Calculated properties

With r2SCAN-D4//ωB97X-D3(BJ), we obtain for the gas-phase ion-pair dissociation e⁻ + AlBr<sub>2</sub>I → AlBr<sub>2</sub>⁺ + I⁻ + e⁻ (remark: not checked against measurements) a thermochemical onset at 0 K of 7.99 eV.
With PBE0-D3(BJ)//ωB97X-D3(BJ), we obtain for gas-phase Rh(CO)<sub>3</sub>⁺ production via e⁻ + Rh(CO)<sub>3</sub>(NO) → Rh(CO)<sub>3</sub>⁺ + NO + 2e⁻ (remark: not checked against measurements) a thermochemical onset at 0 K of 8.96 eV.
With r2SCAN-D4//ωB97X-D3(BJ), we obtain for the gas-phase ion-pair formation e⁻ + AlOCl2 → AlCl2⁺ + O⁻ + e⁻ (remark: not checked against measurements) a thermochemical onset at 0 K of 11.06 eV.
Calculations on gas-phase FeF(CO)⁺ production via e⁻ + FeF(CO)<sub>2</sub> → FeF(CO)⁺ + CO + 2e⁻ with PBE0-D3(BJ)//ωB97X-D3(BJ) (remark: not checked against measurements; a ground state's spin is unsure) yield a thermochemical onset at 0 K of 8.91 eV.
Calculations on the gas-phase dissociative ionization e⁻ + chd → C6H7⁺ (SMILES [CH]1C=CC=CC1) + H + 2 e⁻ (parent molecule: 1,3-cyclohexadiene) with ωB97M-V//ωB97X-D3(BJ) yield a thermochemical onset at 0 K of 9.83 eV.
With PBE0-D3(BJ)//ωB97X-D3(BJ), we obtain for the reaction SiClBr<sub>3</sub>(g) + e⁻ → SiClBr<sub>2</sub>⁺(g) + Br(g) + 2e⁻ (remark: not checked against measurements) a thermochemical onset at 0 K of 11.49 eV.
Calculations on the gas-phase dissociative ionization e⁻ + GaH2(PH3) → GaH2 + PH3⁺ + 2 e⁻ with CCSD(T)//ωB97X-D3(BJ) (remark: not checked against measurements) yield a thermochemical onset at 0 K of 10.27 eV.
With r2SCAN-D4//ωB97X-D3(BJ), we obtain for the electron-induced ion-pair dissociation of gaseous Mn(CO)3 into CO⁺ and Mn(CO)2⁻ (remark: not checked against measurements; a ground state's spin is unsure) a thermochemical onset at 0 K of 14.27 eV.
With B2GP-PLYP-D3(BJ)//ωB97X-D3(BJ), we obtain for the gas-phase dissociative ionization e⁻ + SnMe3Br → SnMe2Br⁺ + CH3 + 2 e⁻ (remark: not checked against measurements) a thermochemical onset at 0 K of 9.73 eV.
Calculations on the gas-phase electron-impact dissociative ionization BCl(AsH<sub>3</sub>) + e⁻ → AsH<sub>3</sub>⁺ + BCl + 2e⁻ with B2GP-PLYP-D3(BJ)//ωB97X-D3(BJ) (remark: not checked against measurements; the neutral has a lower form) yield a thermochemical onset at 0 K of 9.70 eV.
With PBE0-D3(BJ)//ωB97X-D3(BJ), we obtain for the gas-phase dissociative ionization e⁻ + Hf(NEt2)2 → Hf(NEt2) + NEt2⁺ (rearranged) + 2 e⁻ (remark: not checked against measurements) a thermochemical onset at 0 K of 8.79 eV.
With PBE0-D3(BJ)//ωB97X-D3(BJ), we obtain for the gas-phase dissociative electron attachment e⁻ + NMe3 → CH2NMe2 + H⁻ (parent molecule: trimethylamine) (remark: not checked against measurements) a thermochemical onset at 0 K of 3.14 eV.
Calculations on the gas-phase dissociative ionization e⁻ + FeBr → Fe⁺ + Br + 2 e⁻ with B2GP-PLYP-D3(BJ)//ωB97X-D3(BJ) (remark: not checked against measurements; includes a large, rough spin-orbit shift; a ground state's spin is unsure) yield a thermochemical onset at 0 K of 10.60 eV.
Calculations on the gas-phase dissociative ionization e⁻ + Me-amd → CH3NCNCH3⁺ + CH3 + 2 e⁻ (parent molecule: the neutral radical of the N,N'-dimethylacetamidinato ligand) with ωB97M-V//ωB97X-D3(BJ) (remark: not checked against measurements) yield a thermochemical onset at 0 K of 9.81 eV.
Calculations on the gas-phase dissociative ionization e⁻ + SiCl(OEt) → SiCl + OEt⁺ (rearranged) + 2 e⁻ with PBE0-D3(BJ)//ωB97X-D3(BJ) (remark: not checked against measurements) yield a thermochemical onset at 0 K of 10.95 eV.
With r2SCAN-D4//ωB97X-D3(BJ), we obtain for the gas-phase dissociative electron attachment e⁻ + AlMe2(StBu) → AlMe2 + StBu⁻ (remark: not checked against measurements) a thermochemical onset at 0 K of 1.87 eV.
With ωB97M-V//ωB97X-D3(BJ), we obtain for the gas-phase dissociative ionization e⁻ + AlMe2(OAc) → AlMe(OAc)⁺ + CH3 + 2 e⁻ (remark: not checked against measurements) a thermochemical onset at 0 K of 9.63 eV.
Calculations on the electron-induced loss of a singly charged fluorine cation from gas-phase ZrOF<sub>2</sub> leaving neutral ZrOF and 2 free electrons with PBE0-D3(BJ)//ωB97X-D3(BJ) (remark: not checked against measurements) yield a thermochemical onset at 0 K of 23.78 eV.
Calculations on the gas-phase dissociative ionization e⁻ + RuCp(allyl) → Ru(allyl) + Cp⁺ + 2 e⁻ with r2SCAN-D4//ωB97X-D3(BJ) (remark: not checked against measurements) yield a thermochemical onset at 0 K of 12.52 eV.
Calculations on the gas-phase dissociative ionization e⁻ + IrMeF → IrF + CH3⁺ + 2 e⁻ with r2SCAN-D4//ωB97X-D3(BJ) (remark: not checked against measurements; includes a large, rough spin-orbit shift; a ground state's spin is unsure) yield a thermochemical onset at 0 K of 12.93 eV.
Calculations on dissociative electron attachment to gas-phase CH<sub>2</sub>I<sub>2</sub> yielding CHI<sub>2</sub>⁻ + H with PBE0-D3(BJ)//ωB97X-D3(BJ) (remark: not checked against measurements) yield a thermochemical onset at 0 K of 2.15 eV.
With B2GP-PLYP-D3(BJ)//ωB97X-D3(BJ), we obtain for the electron-induced ion-pair dissociation of gaseous ScCl<sub>3</sub>(OH<sub>2</sub>) into H<sub>2</sub>O⁺ and ScCl<sub>3</sub>⁻ (remark: not checked against measurements) a thermochemical onset at 0 K of 11.96 eV.
Calculations on F⁻ production by DEA to gas-phase ZrOF with ZrO as the neutral fragment with r2SCAN-D4//ωB97X-D3(BJ) (remark: not checked against measurements; a ground state's spin is unsure) yield a thermochemical onset at 0 K of 3.12 eV.
Calculations on the gas-phase ion-pair dissociation e⁻ + MoO<sub>2</sub>Br<sub>2</sub> → MoOBr<sub>2</sub>⁺ + O⁻ + e⁻ with r2SCAN-D4//ωB97X-D3(BJ) (remark: not checked against measurements) yield a thermochemical onset at 0 K of 13.61 eV.
Calculations on the reaction SiHFBrI(g) + e⁻ → SiHBrI⁺(g) + F(g) + 2e⁻ with r2SCAN-D4//ωB97X-D3(BJ) (remark: not checked against measurements) yield a thermochemical onset at 0 K of 13.84 eV.
With r2SCAN-D4//ωB97X-D3(BJ), we obtain for the gas-phase dissociative ionization e⁻ + AlMe(OMe)2 → AlMe(OMe) + OCH3⁺ (rearranged) + 2 e⁻ (remark: not checked against measurements) a thermochemical onset at 0 K of 12.06 eV.
Calculations on the gas-phase dissociative electron attachment e⁻ + Hf(NMe2)(OH)3 → Hf(NMe2)(OH)2 + OH⁻ with PBE0-D3(BJ)//ωB97X-D3(BJ) (remark: not checked against measurements) yield a thermochemical onset at 0 K of 3.87 eV.
With ωB97M-V//ωB97X-D3(BJ), we obtain for the gas-phase dissociative electron attachment e⁻ + SiCl3(Me-amd) → SiCl3 + Me-amd⁻ (Me-amd: N,N'-dimethylacetamidinato) (remark: not checked against measurements) a thermochemical onset at 0 K of 2.73 eV.
With r2SCAN-D4//ωB97X-D3(BJ), we obtain for the gas-phase ion-pair formation e⁻ + SbMe2(NHMe) → SbMe2⁻ + NHMe⁺ (rearranged) + e⁻ (remark: not checked against measurements) a thermochemical onset at 0 K of 7.69 eV.
Calculations on F⁻ production by DEA to gas-phase MoF<sub>5</sub> with MoF<sub>4</sub> as the neutral fragment with B2GP-PLYP-D3(BJ)//ωB97X-D3(BJ) (remark: not checked against measurements) yield a thermochemical onset at 0 K of 0.65 eV.
With ωB97M-V//ωB97X-D3(BJ), we obtain for the gas-phase ion-pair formation e⁻ + Al(SiH3)2 → Al(SiH3)⁺ + SiH3⁻ + e⁻ (remark: not checked against measurements) a thermochemical onset at 0 K of 7.44 eV.
With r2SCAN-D4//ωB97X-D3(BJ), we obtain for ion-pair production in the gas phase (e + ScCl<sub>2</sub>(NCO) → ScCl<sub>2</sub>⁺ + NCO⁻ + e) (remark: not checked against measurements) a thermochemical onset at 0 K of 8.82 eV.